First-principles data

HSE06 predicts that vacancy-assisted diffusion of substitutional Bi on Si sites in 4H-SiC (path: the lowest for long-range travel within one plane, charge +1) (remark: a rival form or path lies close; the supercell may bias an open shell's anisotropy; not checked against measurements) has a ΔP_min, lowest principal value of the transition-state elastic dipole tensor less the orientational average of the ground-state one (P > 0 for expansion) of 7.4 eV, an intermediate principal value of the saddle-point elastic dipole tensor relative to the orientation-averaged ground state (positive = expansive) of 9.1 eV and a largest principal value of the saddle-point elastic dipole tensor relative to the orientationally averaged ground-state dipole tensor (positive for lattice expansion) of 34.4 eV. r2SCAN gives Ga_i diffusion in HfZrO4 (Pc) (an ordered alloy, path: the lowest for long-range travel along one line, charge +1) (remark: a rival form or path lies close; not checked against measurements) a ΔP_min, lowest principal value of the transition-state elastic dipole tensor less the orientational average of the ground-state one (P > 0 for expansion) of 4.1 eV, an intermediate principal value of the saddle-point elastic dipole tensor relative to the orientation-averaged ground state (positive = expansive) of 15.7 eV and a largest principal value of the saddle-point elastic dipole tensor relative to the orientationally averaged ground-state dipole tensor (positive for lattice expansion) of 18.6 eV. HSE06 predicts that Ge_i diffusion in c-In2O3 (path: the lowest for long-range travel, charge +2) (remark: a rival form or path lies close; not checked against measurements) has a ΔP_min, lowest principal value of the transition-state elastic dipole tensor less the orientational average of the ground-state one (P > 0 for expansion) of -2.6 eV, an intermediate principal value of the saddle-point elastic dipole tensor relative to the orientation-averaged ground state (positive = expansive) of -0.1 eV and a largest principal value of the saddle-point elastic dipole tensor relative to the orientationally averaged ground-state dipole tensor (positive for lattice expansion) of 13.6 eV. r2SCAN predicts that vacancy-assisted diffusion of substitutional Pt on Ti sites in rock-salt TiN (path: the lowest for long-range travel) (remark: not checked against measurements) has a ΔP_min, lowest principal value of the transition-state elastic dipole tensor less the orientational average of the ground-state one (P > 0 for expansion) of 3.8 eV, an intermediate principal value of the saddle-point elastic dipole tensor relative to the orientation-averaged ground state (positive = expansive) of 4.1 eV and a largest principal value of the saddle-point elastic dipole tensor relative to the orientationally averaged ground-state dipole tensor (positive for lattice expansion) of 27.2 eV. PBEsol predicts that W vacancy diffusion in body-centered cubic W (path: a nearest-neighbour hop) (remark: this method missed its lab check) has a ΔP_min, lowest principal value of the transition-state elastic dipole tensor less the orientational average of the ground-state one (P > 0 for expansion) of -5.0 eV, an intermediate principal value of the saddle-point elastic dipole tensor relative to the orientation-averaged ground state (positive = expansive) of 4.3 eV and a largest principal value of the saddle-point elastic dipole tensor relative to the orientationally averaged ground-state dipole tensor (positive for lattice expansion) of 4.3 eV. RPBE predicts that O migration by the interstitial mechanism in C54 TiSi2 (Fddd) (path: the lowest for long-range travel along one line) (remark: a rival form or path lies close; not checked against measurements) has a ΔP_min, lowest principal value of the transition-state elastic dipole tensor less the orientational average of the ground-state one (P > 0 for expansion) of -8.6 eV, an intermediate principal value of the saddle-point elastic dipole tensor relative to the orientation-averaged ground state (positive = expansive) of 2.1 eV and a largest principal value of the saddle-point elastic dipole tensor relative to the orientationally averaged ground-state dipole tensor (positive for lattice expansion) of 8.4 eV. r2SCAN gives Ta_i diffusion in c-Si (path: the lowest for long-range travel, charge +1) (remark: this method missed its lab check) a ΔP_min, lowest principal value of the transition-state elastic dipole tensor less the orientational average of the ground-state one (P > 0 for expansion) of 2.3 eV, an intermediate principal value of the saddle-point elastic dipole tensor relative to the orientation-averaged ground state (positive = expansive) of 5.8 eV and a largest principal value of the saddle-point elastic dipole tensor relative to the orientationally averaged ground-state dipole tensor (positive for lattice expansion) of 15.4 eV. RPBE gives vacancy-assisted diffusion of substitutional Zr on Al sites in α-Al (path: the lowest for long-range travel) (remark: the same calculation in PBEsol missed its lab check) a ΔP_min, lowest principal value of the transition-state elastic dipole tensor less the orientational average of the ground-state one (P > 0 for expansion) of -4.4 eV, an intermediate principal value of the saddle-point elastic dipole tensor relative to the orientation-averaged ground state (positive = expansive) of -2.6 eV and a largest principal value of the saddle-point elastic dipole tensor relative to the orientationally averaged ground-state dipole tensor (positive for lattice expansion) of 5.8 eV. HSE06 predicts that Ar_i diffusion in ferroelectric orthorhombic HfO2 (path: the lowest for long-range travel along one line, charge 0) (remark: not checked against measurements) has a ΔP_min, lowest principal value of the transition-state elastic dipole tensor less the orientational average of the ground-state one (P > 0 for expansion) of -14.9 eV, an intermediate principal value of the saddle-point elastic dipole tensor relative to the orientation-averaged ground state (positive = expansive) of 5.9 eV and a largest principal value of the saddle-point elastic dipole tensor relative to the orientationally averaged ground-state dipole tensor (positive for lattice expansion) of 11.5 eV. r2SCAN predicts that Au_i diffusion in wurtzite AlN (P63mc) (path: the lowest for long-range travel within one plane, charge +1) (remark: not checked against measurements) has a ΔP_min, lowest principal value of the transition-state elastic dipole tensor less the orientational average of the ground-state one (P > 0 for expansion) of -0.3 eV, an intermediate principal value of the saddle-point elastic dipole tensor relative to the orientation-averaged ground state (positive = expansive) of 2.9 eV and a largest principal value of the saddle-point elastic dipole tensor relative to the orientationally averaged ground-state dipole tensor (positive for lattice expansion) of 5.6 eV. HSE06 gives vacancy-assisted diffusion of substitutional Cl on O sites in rock-salt MgO (path: the lowest for long-range travel, charge +3) (remark: a rival form or path lies close; an unconfirmed saddle; not checked against measurements) a ΔP_min, lowest principal value of the transition-state elastic dipole tensor less the orientational average of the ground-state one (P > 0 for expansion) of -4.1 eV, an intermediate principal value of the saddle-point elastic dipole tensor relative to the orientation-averaged ground state (positive = expansive) of 2.1 eV and a largest principal value of the saddle-point elastic dipole tensor relative to the orientationally averaged ground-state dipole tensor (positive for lattice expansion) of 17.1 eV. r2SCAN predicts that S migration by the interstitial mechanism in wurtzite GaN (P63mc) (path: the lowest for long-range travel within one plane, charge 0) (remark: a rival form or path lies close; not checked against measurements) has a ΔP_min, lowest principal value of the transition-state elastic dipole tensor less the orientational average of the ground-state one (P > 0 for expansion) of -4.8 eV, an intermediate principal value of the saddle-point elastic dipole tensor relative to the orientation-averaged ground state (positive = expansive) of -3.4 eV and a largest principal value of the saddle-point elastic dipole tensor relative to the orientationally averaged ground-state dipole tensor (positive for lattice expansion) of 6.3 eV. PBEsol gives vacancy-assisted diffusion of substitutional Li on Zn sites in wurtzite ZnO (path: the lowest for long-range travel within one plane, charge -3) (remark: the pair may not be bound; a rival form or path lies close; not checked against measurements) a ΔP_min, lowest principal value of the transition-state elastic dipole tensor less the orientational average of the ground-state one (P > 0 for expansion) of -8.3 eV, an intermediate principal value of the saddle-point elastic dipole tensor relative to the orientation-averaged ground state (positive = expansive) of -3.5 eV and a largest principal value of the saddle-point elastic dipole tensor relative to the orientationally averaged ground-state dipole tensor (positive for lattice expansion) of -0.3 eV. PBEsol gives B migration by the interstitial mechanism in α-quartz SiO2 (P3221) (path: the lowest for long-range travel along one line, charge +3) (remark: a rival form or path lies close; not checked against measurements) a ΔP_min, lowest principal value of the transition-state elastic dipole tensor less the orientational average of the ground-state one (P > 0 for expansion) of -4.3 eV, an intermediate principal value of the saddle-point elastic dipole tensor relative to the orientation-averaged ground state (positive = expansive) of -1.5 eV and a largest principal value of the saddle-point elastic dipole tensor relative to the orientationally averaged ground-state dipole tensor (positive for lattice expansion) of 2.1 eV. PBEsol gives Sb_i diffusion in monoclinic Ga2O3 (path: the lowest for long-range travel along one line, charge +3) (remark: a rival form or path lies close; not checked against measurements) a ΔP_min, lowest principal value of the transition-state elastic dipole tensor less the orientational average of the ground-state one (P > 0 for expansion) of -2.5 eV, an intermediate principal value of the saddle-point elastic dipole tensor relative to the orientation-averaged ground state (positive = expansive) of 9.2 eV and a largest principal value of the saddle-point elastic dipole tensor relative to the orientationally averaged ground-state dipole tensor (positive for lattice expansion) of 17.3 eV. r2SCAN gives Mn_i diffusion in beta-Si3N4 (path: the lowest for long-range travel along one line, charge 0) (remark: the supercell may bias an open shell's anisotropy; a doubtful electronic state; not checked against measurements) a ΔP_min, lowest principal value of the transition-state elastic dipole tensor less the orientational average of the ground-state one (P > 0 for expansion) of -2.2 eV, an intermediate principal value of the saddle-point elastic dipole tensor relative to the orientation-averaged ground state (positive = expansive) of 0.1 eV and a largest principal value of the saddle-point elastic dipole tensor relative to the orientationally averaged ground-state dipole tensor (positive for lattice expansion) of 5.1 eV.